crystal, space group, functional, result
Hf2Ti3C4, C2/m, DFT (r2SCAN), worst-axis ρ0λ 38.7 ×10⁻¹⁶ Ω m²
Mg4NiAu3, P4/mmm, DFT (r2SCAN), density of states at the Fermi level with spin-orbit coupling 0.32 per eV per atom
CsRh(HF2)F4, P-1, DFT (r2SCAN), cell volume per atom 15.8 Å3/atom
LaSc4Al5, P4/mmm, DFT (r2SCAN), distance between the nearest scandium and aluminum atoms 2.91 angstrom; distance between the nearest lanthanum and aluminum atoms 3.29 angstrom
FeRu5Al6, Immm, DFT (r2SCAN), cell volume per atom 13.3 Å3/atom
Ti6IrPd, I4/mmm, DFT (r2SCAN), Pd-site Vzz -5.54 ×10²¹ V/m²; EFG asymmetry parameter η at the Pd site 0.00; Pd quadrupolar coupling constant CQ (absolute value) 88.5 MHz; frequency of the uppermost Pd NQR line 26.5 MHz
C4H4AgF4N2NbO, Cmce, r2SCAN+rVV10, n(F 2p) per atom summed over filled states 5.5; centre of gravity of the occupied F 2p states with respect to the top of the valence band -4.88 eV
V2MnCoIr2Al2, P-4m2, DFT (r2SCAN), worst-axis ρ0λ 19.0 ×10⁻¹⁶ Ω m²; transport spin polarisation 13 %
Cu3NiCr8S16, R3m, DFT (r2SCAN), μ0M 0.48 T; degree of spin polarisation at the Fermi energy 69 %
VWMoCr, F-43m, DFT (r2SCAN), μ0M 0.092 T; degree of spin polarisation at the Fermi energy 17 %
Ca5Ti2N6, C2/c, DFT (r2SCAN), E_form -1.37 eV per atom
TiV2B2, P4/mbm, DFT (r2SCAN), E_form -0.68 eV per atom
Mo2Ni5Ir2, P-1, DFT (r2SCAN), mean Mo Bader volume 12.7 Å3; mean Ni Bader volume 10.8 Å3; mean Ir Bader volume 16.3 Å3
Sc4Ta2Sn3C3, C2/c, DFT (r2SCAN), mean Bader charge on scandium atoms 1.58 e; mean Bader charge on tantalum atoms 1.41 e; mean Bader charge on tin atoms -0.93 e; mean Bader charge on carbon atoms -2.12 e
Mg5CuZn, P4/mmm, DFT (r2SCAN), absorptive part of the interband relative permittivity at 3 eV 5.9; absorptive part of the interband relative permittivity at 5 eV 1.4
Bi2CdSe4, C2/m, r2SCAN+rVV10, E_hull 5 meV per atom; E_coh per atom 2.98 eV per atom; density ρ 7.31 g/cm^3; ΔHf (incl. SOC) -0.440 eV per atom
BaPdAuSb2, P21/m, r2SCAN+rVV10, worst-axis ρ0λ 39.6 ×10⁻¹⁶ Ω m²
PON3H6, P21/c, r2SCAN+rVV10, P-site Vzz -1.28 ×10²¹ V/m²; EFG asymmetry parameter η at the P site 0.30; O-site Vzz 8.09 ×10²¹ V/m²; EFG asymmetry parameter η at the O site 0.22; O quadrupolar coupling constant CQ (absolute value) 5.01 MHz; frequency of the uppermost O NQR line 1.49 MHz
ScPdZn, P-62m, DFT (r2SCAN), dip position in the reflection spectrum 400 nm; minimum reflectance of the dip 42 %
Sc6Fe5Al7, P63/mcm, DFT (r2SCAN), Fermi-level density of states 0.63 per eV per atom
TiTe, Pnma, hybrid DFT (HSE06), calculated E_gap 0.15 eV
VCrIr2, P4/mmm, DFT (r2SCAN), absorption cross section per unit volume of a small sphere in water from 400 to 700 nm 8.3 μm²/μm³; absorption cross section per unit volume of a small sphere in water from 700 to 1350 nm 2.6 μm²/μm³
Cs2KLuI6, Fm-3m, r2SCAN+rVV10, me* 1.10 m_e
Ba2IrNbO6, Fm-3m, DFT (r2SCAN), C11 347 GPa; C12 105 GPa; C44 77.6 GPa
Ti2CrMn5B2, P4/mbm, DFT (r2SCAN), "n(Ti 3d) per atom summed over filled states 2.9; titanium 3d band centre (filled states only, Fermi level at zero) -2.07 eV; n(Cr 3d) per atom summed over filled states 5.1; chromium 3d band centre (filled states only, Fermi level at zero) -2.79 eV; n(Mn 3d) per atom summed over filled states 5.8; manganese 3d band centre (filled states only, Fermi level at zero) -2.52 eV"
CaNi4Ag, F-43m, DFT (r2SCAN), Ca 3d partial density of states at the Fermi level per eV per Ca atom 0.27; Ni 3d partial density of states at the Fermi level per eV per Ni atom 0.85; Ag 4d partial density of states at the Fermi level per eV per Ag atom 0.038
MgNiSi, P4/nmm, DFT (r2SCAN), absorption cross section per unit volume of a small sphere in water from 400 to 700 nm 25 μm²/μm³; absorption cross section per unit volume of a small sphere in water from 700 to 1350 nm 6.6 μm²/μm³
Na6VF8, Fm-3m, r2SCAN+U, Na-site Vzz 0.41 ×10²¹ V/m²; EFG asymmetry parameter η at the Na site 0.50; Na quadrupolar coupling constant CQ (absolute value) 1.04 MHz; frequency of the uppermost Na NQR line 0.539 MHz; V-site Vzz 0.00 ×10²¹ V/m²
RaBiBS4, C2/m, r2SCAN+rVV10, me* 0.60 m_e
C18H22NiO14, P-1, r2SCAN+rVV10, E_hull 154 meV per atom; E_coh per atom 4.89 eV per atom; density ρ 1.82 g/cm^3
Mg2ScUO6, R3, r2SCAN+U, n-type DOS effective mass 14 m_e; effective density of states in the conduction band at 300 K 1.3e+21 per cm³; CB1–CB2 separation within the CBM spin channel 0.00 eV; separation between Ec↑ and Ec↓ 0.21 eV; valence band DOS mass 33 m_e; effective DOS Nv (T = 300 K) 4.7e+21 per cm³
Ni3Zn2Al, P-3m1, DFT (r2SCAN), E_form -0.39 eV per atom